Simulation summary

Task: estimate the optB88-vdW//rev-vdW-DF2 result for Ru(0001) with adsorbed CH₃C(C)O (remark: the same calculation in rev-vdW-DF2 missed its lab check).
Answer: ΔEf (vs. CH₄(g), H₂O(g), H₂(g)) 2.57 eV

Q: What does harmonic transition-state theory on rev-vdW-DF2 give for C₂H₅* → CH₃* + CH₂* on Rh(111) (remark: this method missed its lab check on barriers)?
A: The log10 of the forward rate constant in s⁻¹ at 200 °C is 3.4, the log10 of the forward rate constant in s⁻¹ at 300 °C is 5.0, the log10 of the forward rate constant in s⁻¹ at 400 °C is 6.2 and the 300 °C reverse rate constant per site at unit coverages, log10(k/s⁻¹) is 4.5.

Task: estimate the DD-PBE0 on HSE06 geometries result for the La_Zr defect in monoclinic HfZrO₄ (hafnium zirconate) [Pc] (polar orthorhombic phase, Hf and Zr in alternate (001) planes, charge +1, spin 1, about C1 symmetry) (remark: a lower, rearranged state exists; the defect's images may have set the spin's place).
Answer: total spin-up minus spin-down population of the Hf atoms -0.02 electrons, total spin-up minus spin-down population of the La atoms 0.04 electrons, total spin-up minus spin-down population of the O atoms 2.02 electrons and total spin-up minus spin-down population of the Zr atoms -0.05 electrons

Q: What does optB88-vdW//rev-vdW-DF2 give for CHC(ads) → C2(ads) + H(ads) on the Mo(110) surface (remark: the same calculation in rev-vdW-DF2 missed its lab check)?
A: The Ea from the adsorbed reactant is 1.05 eV.

Q: What does HISS give for a threefold-coordinated Si atom (O_3≡Si•) near the interface of SiO₂ on polar 4H-SiC faces (4.6 Å into the amorphous SiO2 from interface 1, the Si face, (0001), of 4H-SiC against SiO2, total charge 0, reaction: Si-Cl + H2O → Si-OH + HCl) (remark: one path at one site in one model; the bonds that change differ from those named; an end point may not be fully relaxed; not checked against measurements)?
A: The E_rel of the initial state (ref. charge-neutral passivated site alone and free H₂O) is -0.11 eV and the energy at the top of the reaction barrier, taking the isolated uncharged passivated site plus H₂O in vacuum as zero is 1.30 eV.

Q: What does ωB97M(2)//PBE0-D3(BJ) give for the gas-phase reaction Zr(OiPr)4 + H2O → Zr(OH)(OiPr)3 + iPrOH (remark: not checked against measurements; the saddle lies below the separated products; the reactants first form a complex; the barrier from the reactants' complex may be much higher)?
A: The Δ‡H (one step, 298 K, from separated reactants) is -10.7 kJ mol⁻¹.

Task: estimate the PBE0-D3(BJ) result for the gas-phase reaction WF4 + SiH4 → WHF3 + SiH3F (remark: not checked against measurements).
Answer: reaction enthalpy ΔHr at T = 298 K -10.6 kJ mol⁻¹ and ΔrS(298 K, 1 bar) 42 J/(mol K)

Q: What does transition-state theory on rev-vdW-DF2//r2SCAN+rVV10 (no better than guessing on published processes) give for the initial uptake of tricarbonyl(trimethylenemethane)ruthenium after the inhibitor 3-hexyne (100 Pa; a layer with a one-molecule gap in each cell wherever it stays) on Ru(0001) (bare) vs. β-Si₃N₄(0001) (OH: 6.0 nm⁻², NH: 6.0 nm⁻²) (precursor pressure of 10 Pa) (remark: this method missed its lab check on sticking probabilities; first steps on ideal surfaces, not a film's selectivity; the slab has a lower form; this approach missed its lab check on selectivity; uptake on Ru(0001) is rough; uptake on hydroxylated Si3N4 may be too low)?
A: The lg of the uptake rate on Ru(0001) relative to that on hydroxylated Si₃N₄, at 150 °C is -0.5.

Task: estimate the r2SCAN+rVV10 result for InMe3 adsorbed on hydroxylated hexagonal La2O3(0001), with 10.0 OH per nm² (non-dissociative adsorption, θ = 0.83 nm⁻²) (remark: one of several forms of this termination; the surface is metastable, as it has a lower form; a bond of the surface opens).
Answer: E_def,surf 0.24 eV, adsorbate deformation energy 0.22 eV, interaction energy between the distorted adsorbate and distorted surface -2.07 eV and non-local van der Waals contribution to the adsorption energy -0.36 eV

Q: What does LAK on r2SCAN geometries give for an O atom (bonded to 1 In and 2 Ga; 3.22 Å from the defect) at an O vacancy (charge +2; the missing O was bonded to 2 In and 1 Ga; nearest metals In at 1.9 Å, In at 2.5 Å, Ga at 2.7 Å, Ga at 3.4 Å and In at 3.8 Å) in amorphous InGaZnO4 of low density (4.75 g/cm³) (remark: such values missed their lab check; a learned potential made the glass)?
A: The ¹⁷O QCC (C_Q) is 4.99 MHz.

Task: estimate the rev-vdW-DF2//r2SCAN+rVV10 result for the reaction MoCl5 → MoCl4* + Cl* at a full inhibitor layer of methanesulfonic acid (bound by MeSO3H + OH* → CH3SO3* + H2O; 3.6 per nm²) on non-crystalline Al₂O₃ with 7.2 surface OH groups per square nanometer (surface cell area 1.11 nm²) (remark: not checked against measurements; a surface atom is drawn up, over an unknown barrier; one patch of a glass that a learned potential made; the slab has a lower form).
Answer: ΔE_rxn (separated reactants → adsorbed products) 0.04 eV

Task: estimate the r2SCAN+rVV10 result for Si0.5Ge0.5(100)-(2×1), with one H on each dimer atom, after adsorbing 4.9 HF per nm² (1.23 nm² cell) (remark: a rebuilt layer, which a real surface needn't reach; from a provisional projection; one random arrangement of the alloy).
Answer: mean ICOHP of the intact back bonds to Ge, Si before the modification (surface Ge bonded to 1 H of the added atoms) -5.23 eV and mean ICOHP of the intact back bonds to Ge, Si after the modification (surface Ge bonded to 1 H of the added atoms) -5.43 eV

Q: What does DFT-PBEsol give for the Rh_Ta defect in α-elemental tantalum (remark: this method missed its lab check)?
A: The triply degenerate eigenvalue of the elastic dipole tensor (> 0 for dilatation of the crystal) is -6.5 eV.

Task: estimate the scalar-relativistic ωB97M-V result for an isolated pair of neutral Mn and Cu atoms (lowest electronic state found, relative to the separate atoms) (remark: not checked against measurements).
Answer: E_int at R = 0.6 Å 607.7 eV, E_int at R = 0.7 Å 341.0 eV, E_int at R = 0.8 Å 202.7 eV, E_int at R = 0.9 Å 124.0 eV, E_int at R = 1 Å 77.06 eV and E_int at R = 1.1 Å 48.70 eV

Q: What does HSE06 on r2SCAN geometries give for the 99 O atoms in In-Ga-Zn oxide (amorphous, 2:1:1 metal atomic ratio) (quenched sample no. 3, free of defects) (remark: such values missed their lab check; a learned potential made the glass)?
A: The ¹⁷O C_Q magnitude averaged over all sites is 3.73 MHz, the average absolute nuclear quadrupole coupling constant (C_Q) of ¹⁷O for the 45 sites with 3-fold metal coordination is 4.85 MHz and the average absolute nuclear quadrupole coupling constant (C_Q) of ¹⁷O for the 54 sites with 4-fold metal coordination is 2.80 MHz.

Q: What does ωB97M-V/SMD//B3LYP-D4 give for the third intermediate in the aqueous cleavage of the Si-N bond of Si(NH2)2(OH)-NHSiH3 (a cluster model of silicon nitride) by acid hydrolysis with H3O⁺ (3 further explicit waters, etchant at 1 mol/L, associative path; at this point: adduct)?
A: The Si–N(leaving group) Wiberg bond index is 0.68, the IAO-derived charge of the silicon center is 1.75 e and the leaving-nitrogen IAO charge is -1.19 e.

Task: estimate the r2SCAN+rVV10 result for one Ir atom on free-standing pristine graphene, at 6% biaxial tension (remark: this method missed its lab check).
Answer: binding energy at the most stable site, relative to the free atom (positive = bound) 1.78 eV, energy of the transition state for crossing the sheet, with the free atom as zero 0.68 eV, relative energy of the deepest site (zero: Ir atom in its bulk) 5.81 eV and energy relative to bulk Ir at the transition state for passing through 8.26 eV

Q: What does DFT (r2SCAN) give for the Cr_Ba defect in rhombohedral barium metatitanate [R3m]?
A: The Cr local moment for q = 0 (PAW sphere) is 3.25 Bohr magnetons.

Q: What does HSE06 ΔSCF on r2SCAN+rVV10 geometries give for a surface O atom (bonded to H and Si, and to Hf of the adsorbate; 0.7 Å below the adsorbate-free surface's top heavy atom) beside the adsorbed product of the step O-H* + O-Hf(OH)3* → (O)2Hf(OH)2* + H2O (earlier: HfCl4 binds at O-H and loses Cl as HCl, then H2O replaces the grafted group's Cl with OH, releasing HCl (three times)) on amorphous SiO2 with 4.1 OH per nm² (coverage 0.69 per nm²) (remark: its lab check passed, but had no case like this; one small patch, and a learned potential made the glass; the surface is metastable, as it has a lower form; the product may have lower forms)?
A: The O 1s binding energy (referenced to the vacuum level of the adsorbate-free surface, calibrated to one measured line) is 539.69 eV and the EB(O 1s) − EB(substrate O 1s) is 1.52 eV.

Q: What does DFT (r2SCAN) give for the 180° domain wall on (11-20) in wurtzite AlN (the armchair inversion boundary, at -2% biaxial strain across the polar axis) (remark: not checked against measurements)?
A: The areal energy density of the domain wall is 313.4 mJ/m², the barrier to domain-wall propagation by one step, whole wall moving together is 373.5 mJ/m² and the polarization difference across the domain wall is 288.5 μC/cm².

Task: estimate the r2SCAN+rVV10 result for the reaction H(g) → H(surface) on H-adsorbed Pt(111) (θ = 15.0 H/nm², initially adsorbate-free surface) (0.80 nm² supercell) (remark: this method missed its lab check; a rebuilt layer, which a real surface needn't reach; r2SCAN+rVV10's magnetism here may be an artefact).
Answer: avg. reaction energy, zero to current coverage -2.81 eV

Q: What does ωB97M-V//ωB97X-D3(BJ) give for the gas-phase dissociation RuO(OH)⁻ → Ru(OH) + O⁻ (remark: not checked against measurements; unsure, as CCSD(T) disagrees; a ground state's spin is unsure)?
A: The energy of dissociation at 0 K is 5.16 eV.

Task: estimate the ωB97X-D3(BJ) result for gaseous Rh(hfac)(cod)⁺ (doublet, cation of: (1,5-cyclooctadiene)(hexafluoroacetylacetonato)rhodium).
Answer: zero-point energy EZP 6.931 eV

Q: What does hybrid DFT (HSE06) give for P42/nmc Al:ZrO₂ (6.25% Al on the cation sublattice, 1.56% compensating V_O on the O sublattice, dopants filling adjacent (010) cation planes in sequence, indexed in the polar-phase cell) (variable-cell relaxation to zero stress, Zr₃₀Al₂O₆₃ supercell) (remark: not checked against measurements)?
A: The short lattice constant of the pseudocubic cell is 5.064 Å, the bpc (apc ≤ bpc ≤ cpc) is 5.069 Å and the longest pseudocubic axis is 5.131 Å.

Q: What does RPBE on r2SCAN geometries give for Ti solute in tetragonal MoSi₂ (moly disilicide) [I4/mmm] (chemical potentials bounded by the elemental phases or spontaneous vacancy formation, competing compounds not considered) (remark: the same calculation in r2SCAN missed its lab check; may not be converged with the cell's size; this route is in doubt)?
A: The activation energy for Mo-vacancy-mediated diffusion at equilibrium under Mo-rich conditions, referenced to the most stable site is 9.39 eV and the equilibrium Ea for Mo-vacancy-assisted diffusion from the ground-state site, Si-rich is 7.87 eV.

Q: What does DD-r2SCAN give for the C_O defect in m-hafnium(IV) oxide (3-coordinate O site, mean O–Hf bond length 2.08 Å, spin-only moments 0 μB (charge +4) and 1 μB (charge +3), charge +3 in a higher-lying local minimum) (remark: it has rearranged away from the named sites; the host also self-traps holes; such values missed their lab check)?
A: The emission linewidth at 0 K for hole capture by the +3 charge state is 0.65 eV.

Q: What does LAK on r2SCAN geometries give for an O atom (bonded to 2 In and 2 Zn; 3.28 Å from the defect) at interstitial H (charge -1; as H on metal; nearest metals Ga at 1.7 Å, In at 1.9 Å, In at 3.0 Å, Ga at 3.0 Å and In at 3.2 Å) in In-Ga-Zn oxide (amorphous, 2:1:2 metal atomic ratio) (remark: such values missed their lab check; a learned potential made the glass; usually not the lowest form at this charge)?
A: The ¹⁷O QCC (C_Q) is -1.69 MHz.

Q: What does LAK give for hexagonal Nb₃Te₄ [P6₃/m] (at the r2SCAN equilibrium geometry) (remark: without dispersion, so weakly bound layers or chains may lie too far apart)?
A: The average Fermi velocity is 2.79 ×10⁵ m/s.

Task: estimate the r2SCAN+rVV10 result for initially bare MgO(100), after replacing 2.8 O per nm² by 2 Br each (1.41 nm² cell) (remark: a rebuilt layer, which a real surface needn't reach).
Answer: avg. Bader partial charge, added Br on 2 Mg -0.85 e and mean length of the Br-Mg bonds formed by added Br with Mg coordination number 2 2.627 Å

Task: estimate the ωB97X-D3(BJ) result for gaseous RuEt(CO)⁺ (singlet, rearranged, cation of: carbonyl(ethyl)ruthenium) (remark: a ground state's spin is unsure).
Answer: net Hirshfeld charge on the Ru atom 0.67 e

Q: What does ωB97M-V/SMD//B3LYP-D4 give for OH⁻-induced splitting of Hf(OH)₃-OHf(OH)₃ (HfO₂ model cluster) at its Hf–O bond under aqueous conditions (4 additional explicit water molecules, 1 M etchant, hydrolysis) (remark: this method missed its lab check; the metal has fewer neighbors than in many solids, so may react far more easily than its film; the metal may hold too few waters; ωB97M-V's barriers on metals are below measured ones; forms with a further bridge, which can be much lower, were left out)?
A: The gas-phase electronic energy term in the Gibbs free energy barrier ΔG‡ at 25 °C is 40.1 kJ mol⁻¹, the continuum solvation correction ΔΔG_solv to the free-energy barrier at 25 °C is 11.8 kJ mol⁻¹, the ZPE part of the Gibbs barrier (25 °C) is -0.2 kJ mol⁻¹, the thermal enthalpy contribution to ΔG‡ at 25 °C is -3.9 kJ mol⁻¹ and the −TΔS contribution to ΔG‡ at 25 °C is 7.4 kJ mol⁻¹.

Q: What does r2SCAN+rVV10 give for CF₃COOH on bare NiSi(010), Miller indices referred to the Pnma cell with b as the short axis (non-dissociative adsorption, θ = 0.89 nm⁻²) (remark: the thin slab distorts; the surface is metastable, as it has a lower form; at best metastable, as a reacted form is lower in r2SCAN+rVV10)?
A: The shortest bond from adsorbate O to surface Ni is 2.12 Å, the shortest bond from adsorbate C to surface Si is 2.00 Å, the shortest bond from adsorbate O to surface Si is 1.69 Å, the largest adsorption-induced change in C-O bond length is 0.187 Å, the largest Δd(C-C) on adsorption is -0.018 Å and the largest adsorption-induced change in C-F bond length is 0.016 Å.